Calculated properties

With r2SCAN+rVV10, we obtain for an O vacancy in the near-interface region of SiO$_{2}$ on polar-face GaN (1.1 Å into the amorphous SiO2 from interface 2, the N face, (000-1), of GaN against SiO2, total charge 0, reaction: Si-Si + a free H atom → Si• + H-Si, or a bridge of H) (remark: one path at one site in one model; not checked against measurements) an energy of the initial state relative to the neutral site alone and a free H atom of -0.15 eV, an energy of the transition state relative to the neutral site alone and a free H atom of 0.32 eV and an energy of the final state relative to the neutral site alone and a free H atom of -1.33 eV.